| crystal | system | theory | remark | result |
|---|---|---|---|---|
| clean Rh(111) | ordered monolayer of the thiol C2H6S (R-SH → RS* + ½ H2, R = ethyl), 4.6 molecules per nm², 2 per cell | BEEF-vdW on rev-vdW-DF2 geometries | not checked against measurements | reaction energy per molecule (from the uncoated surface and the gas, negative if favourable) -1.56 eV; work function of the uncoated surface 5.36 eV |
| clean Ag(111) | ordered monolayer of the alcohol C12H26O (R-OH → RO* + ½ H2, R = dodecyl), 4.63 molecules per nm², 1 per cell | r²SCAN+rVV10 on rev-vdW-DF2 geometries | not checked against measurements | reaction energy per molecule (from the uncoated surface and the gas, negative if favourable) -0.89 eV; work function of the uncoated surface 4.53 eV |
| clean Co(0001) | ordered monolayer of the thiol C11H25NS (R-SH → RS* + ½ H2, R = 11-aminoundecyl), 5.44 molecules per nm², 2 per cell | rev-vdW-DF2 | not checked against measurements | reaction energy per molecule (from the uncoated surface and the gas, negative if favourable) -2.65 eV; reaction energy per area (from the uncoated surface and the gas, negative if favourable) -14.4 eV/nm²; work function of the uncoated surface 5.23 eV |
| bare Al(111) | ordered monolayer of the phosphonic acid C11H25O4P (R-PO(OH)2 → RPO3H* + ½ H2, R = 11-hydroxyundecyl), 4.84 molecules per nm², 1 per cell | rev-vdW-DF2 | not checked against measurements; a thicker slab binds a little more weakly | reaction energy per molecule (from the uncoated surface and the gas, negative if favourable) -3.33 eV; reaction energy per area (from the uncoated surface and the gas, negative if favourable) -16.1 eV/nm² |